{"formula": "AuTa4", "case": "(001)-oriented film, roughly 11 Å in thickness, a {110} face of the cubic parent, outermost tantalum substituted with molybdenum", "xc": "mBEEF", "electronic DOS in a window of about ±0.2 eV centered on the Fermi energy [states/eV per atom]": 0.808}
{"formula": "GaHf2N (10-10) surface", "sg": "P63/mmc, hexagonal", "case": "5.5 Å thick", "xc": "rev-vdW-DF2", "electronic DOS in a window of about ±0.2 eV centered on the Fermi energy [states/eV per atom]": 0.436}
{"formula": "Ir2Ti3W", "case": "(110)-oriented film, ~9 Å slab cut parallel to the {110} planes of the cubic parent structure", "xc": "r2SCAN meta-GGA", "electronic DOS in a window of about ±0.2 eV centered on the Fermi energy [states/eV per atom]": 0.792}
{"formula": "NSc3Si", "case": "(100)-oriented film, roughly 9 angstroms thick, using the ordered phase's crystallographic axes, outermost scandium atoms replaced by gallium", "xc": "optB88-vdW", "electronic DOS in a window of about ±0.2 eV centered on the Fermi energy [states/eV per atom]": 0.552}
{"formula": "GdPdSb", "case": "(10-10)-oriented film, about 8 Å thick, with platinum in place of the outermost palladium", "xc": "PBEsol+U+SOC", "electronic DOS in a window of about ±0.2 eV centered on the Fermi energy [states/eV per atom]": 0.402, "largest atomic spin magnetic moment [μB]": 6.947, "largest orbital moment magnitude on any atom [μB]": 0.024}
{"formula": "YScAsTe", "sg": "R3m", "case": "(11-20) surface, 4.0 Å film", "xc": "r2SCAN+D3(BJ)-ATM", "electronic DOS in a window of about ±0.2 eV centered on the Fermi energy [states/eV per atom]": 0.693}
{"formula": "MgCoGe", "sg": "P4/nmm", "case": "(100) surface, 13.4 Å film", "xc": "r2SCAN+rVV10", "electronic DOS in a window of about ±0.2 eV centered on the Fermi energy [states/eV per atom]": 0.720}
{"formula": "Al2MoRu3 (110) surface", "sg": "P4/mmm, tetragonal", "case": "8.4 Å thick", "xc": "vdW-DF3-opt2", "electronic DOS in a window of about ±0.2 eV centered on the Fermi energy [states/eV per atom]": 0.682}
{"formula": "Nb2Si2V (101) surface", "sg": "P4/mbm, tetragonal", "case": "12.4 Å thick", "xc": "r2SCAN+SOC", "electronic DOS in a window of about ±0.2 eV centered on the Fermi energy [states/eV per atom]": 0.625}
{"formula": "Au2Nb", "sg": "P6/mmm, hexagonal", "xc": "HLE17", "electronic DOS in a window of about ±0.2 eV centered on the Fermi energy [states/eV per atom]": 0.351, "average Fermi velocity [10⁵ m/s]": 5.315}
{"formula": "AlAu6Pd2 (100) surface", "sg": "C2/m, monoclinic", "case": "21.1 Å thick", "xc": "DFT (PBEsol)", "electronic DOS in a window of about ±0.2 eV centered on the Fermi energy [states/eV per atom]": 0.316}
{"formula": "InLaMgSr (110) surface", "sg": "F-43m, cubic", "case": "8.4 Å thick", "xc": "HSE06 hybrid DFT", "electronic DOS in a window of about ±0.2 eV centered on the Fermi energy [states/eV per atom]": 0.643}
{"formula": "Au4CaSc", "case": "(110)-oriented film, about 10 Å thick, with palladium in place of the outermost gold", "xc": "HSE06 hybrid DFT", "remark": "doubtful", "electronic DOS in a window of about ±0.2 eV centered on the Fermi energy [states/eV per atom]": 0.361}
{"formula": "Ge2Nb3 (100) surface", "sg": "P4/mbm, tetragonal", "case": "13.6 Å thick", "xc": "mBEEF", "electronic DOS in a window of about ±0.2 eV centered on the Fermi energy [states/eV per atom]": 0.572}
{"formula": "Co4FeNi4 (001) surface", "sg": "I4/mmm, tetragonal", "case": "5.2 Å thick", "xc": "r2SCAN+rVV10", "electronic DOS in a window of about ±0.2 eV centered on the Fermi energy [states/eV per atom]": 0.989, "degree of spin polarisation around EF [%]": -74.48, "largest atomic spin magnetic moment [μB]": 3.295}
{"formula": "AgW7 (010) surface", "sg": "Cmmm, orthorhombic", "case": "4.4 Å thick", "xc": "DFT (PBEsol)", "electronic DOS in a window of about ±0.2 eV centered on the Fermi energy [states/eV per atom]": 0.868}
{"formula": "Zn2Al3", "sg": "P-3m1", "xc": "DFT-LDA", "electronic DOS in a window of about ±0.2 eV centered on the Fermi energy [states/eV per atom]": 0.371}
{"formula": "CoFe4 (0001) surface", "sg": "P-3m1, trigonal", "case": "19.2 Å thick", "xc": "DFT (PBEsol)", "electronic DOS in a window of about ±0.2 eV centered on the Fermi energy [states/eV per atom]": 1.456}
{"formula": "MoPd2 (001) surface", "sg": "Cmcm, orthorhombic", "case": "11.1 Å thick", "xc": "r2SCAN meta-GGA", "electronic DOS in a window of about ±0.2 eV centered on the Fermi energy [states/eV per atom]": 0.774}
{"formula": "CaPtAl", "sg": "P-62m", "xc": "DFT (PBEsol)", "electronic DOS in a window of about ±0.2 eV centered on the Fermi energy [states/eV per atom]": 0.472, "Voigt–Reuss–Hill shear modulus [GPa]": 33.63, "VRH-averaged elastic modulus E [GPa]": 90.10, "C11 [GPa]": 124.6, "C12 [GPa]": 76.15, "C13 [GPa]": 74.60}
{"formula": "Ni2W (110) surface", "sg": "Immm, orthorhombic", "case": "4.2 Å thick", "xc": "WC", "electronic DOS in a window of about ±0.2 eV centered on the Fermi energy [states/eV per atom]": 1.004}
{"formula": "TiW3", "sg": "Fm-3m", "case": "(110) surface, 6.7 Å film", "xc": "DFT (PBEsol)", "electronic DOS in a window of about ±0.2 eV centered on the Fermi energy [states/eV per atom]": 0.999}
{"formula": "CuPY", "case": "(11-20)-oriented film, roughly 8 angstroms thick, using the ordered phase's crystallographic axes, outermost copper atoms replaced by cobalt", "xc": "HSE06 hybrid DFT", "electronic DOS in a window of about ±0.2 eV centered on the Fermi energy [states/eV per atom]": 0.238, "degree of spin polarisation around EF [%]": -31.53, "largest atomic spin magnetic moment [μB]": 1.694}
{"formula": "Mg2RhZr (110) surface", "sg": "P4mm, tetragonal", "case": "4.6 Å thick", "xc": "rMS-RPBEl", "electronic DOS in a window of about ±0.2 eV centered on the Fermi energy [states/eV per atom]": 0.771}